Calculated properties

hafnium platinum selenide (Hf3PtSe8) in P-3m1, -4.5% (0001) biaxial strain / LDA / density of states within about 0.4 eV of the Fermi energy 0.172 states/eV per atom
hafnium zirconium vanadium selenide (Hf2ZrVSe8) in C2/m / rev-vdW-DF2 / density of states within about 0.4 eV of the Fermi energy 0.386 states/eV per atom / spin polarization near EF 62.83 % / maximum atom-resolved spin moment 1.230 μ_B
Cr-Rh-Pt-Pd compound CrRhPtPd in P4mm, +3% (100) biaxial strain / vdW-DF2 / density of states within about 0.4 eV of the Fermi energy 1.036 states/eV per atom / maximum atom-resolved spin moment 2.108 μ_B
PuB2C in R-3m / HSE06 / density of states within about 0.4 eV of the Fermi energy 0.282 states/eV per atom / spin polarization near EF 42.02 % / maximum atom-resolved spin moment 4.479 μ_B